DFT results

- amorphous SiO2 with 2.1 OSiMe3 and 2.1 OH per nm², etch step (*O)3Si(OSi(CH3)3) + HF(g) → (*O)2SiF(OSi(CH3)3) + *OH (HF breaking the Si-O back bond), at the Si that starts bonded to O at 1.59, O at 1.61, O at 1.65 and O at 1.65 Å, whose 1.65 Å bond breaks, 1.45 nm² cell: r2SCAN+rVV10 (remark: one patch of a glass that a learned potential made; one site of one small amorphous model) calculated band gap of the thin slab before the reaction step, including surface states 5.60 eV, calculated Eg of the thin slab at the TS, surface states included 5.38 eV, calculated Eg of the thin slab with adsorbed products, surface states included 5.48 eV
- hydroxylated monoclinic HfO2(-111), with 2.3 terminal OH and 2.3 bridging OH per nm², reaction OH* + NH3 → NH2* + H2O (surface group's replacement), 1.31 nm² cell: HSE06-D3(BJ)//r2SCAN+rVV10 calculated thin-slab band gap including surface states before the reaction 5.93 eV, slab HOMO energy vs. vacuum before reaction -7.76 eV, pre-reaction slab LUMO (vs. vacuum) -1.83 eV, calculated thin-slab band gap including surface states after the reaction and removal of any gaseous product 4.71 eV, energy of the slab's highest occupied state with respect to vacuum after reaction and desorption of any gaseous byproduct -6.27 eV, position of the reacted slab's lowest empty electronic state relative to E_vac after release of any product gas -1.56 eV
- Si(100)-(2×1), with one H on each dimer atom, reaction Si-H* + Al(OMe)3 → Si-Al(OMe)2* + MeOH (ligand exchange on a hydrogen-ended surface), 1.18 nm² cell: r2SCAN+rVV10 (remark: its k-points omit Γ, so the gap may be too wide) calculated thin-slab band gap including surface states before the reaction 1.69 eV, calculated thin-slab Eg at the TS including surface states 1.70 eV, calculated thin-slab band gap including surface states after the reaction and removal of any gaseous product 1.70 eV
- β-Si3N4(10-10) surface with 4.5 NH2 groups and 4.5 NH groups per nm², etch step (*N)3Si(OH) + H2O(g) + H2O(g) → (*N)2Si(OH)2 + *NH + H2O(g) (H2O breaking the Si-N back bond, with a second H2O as the proton's relay), 1.32 nm² cell: HSE06-D3(BJ)//r2SCAN+rVV10 calculated band gap of the thin slab before the reaction step, including surface states 4.79 eV, slab HOMO energy vs. vacuum before the reaction step -5.65 eV, E_LUMO (slab, before reaction, vs. vacuum) -0.87 eV, calculated Eg of the thin slab at the TS, surface states included 4.44 eV, calculated thin-slab band gap including surface states after the reaction step and removal of any gaseous product 4.49 eV, slab HOMO energy vs. vacuum after reaction, with any gas-phase product removed -5.35 eV
- Ge(111) surface with each topmost Ge atom bonded to one H atom, etch step (*Ge)GeCl3 + Cl2(g) → *GeCl + GeCl4(g) (Cl2 breaking the last Ge-Ge back bond; once the site has reacted with 2 HCl), 1.25 nm² cell: r2SCAN+rVV10 (remark: its k-points omit Γ, so the gap may be too wide) calculated band gap of the thin slab before the reaction step, including surface states 1.04 eV
- silicon (001)-2x1 passivated with hydrogen except at the sites involved, reaction I* + H* → HI(g) (recombinative desorption) at neighbouring atoms of two dimers in one row (Si-I and Ge-H), 2.36 nm² cell: HSE06-D3(BJ)//r2SCAN+rVV10 (remark: its k-points omit Γ, so the gap may be too wide) calculated thin-slab band gap including surface states before the reaction 2.40 eV, slab HOMO energy vs. vacuum before reaction -5.72 eV, pre-reaction slab LUMO (vs. vacuum) -3.31 eV, calculated thin-slab band gap including surface states after the reaction and removal of any gaseous product 1.42 eV, energy of the slab's highest occupied state with respect to vacuum after reaction and desorption of any gaseous byproduct -5.29 eV, position of the reacted slab's lowest empty electronic state relative to E_vac after release of any product gas -3.88 eV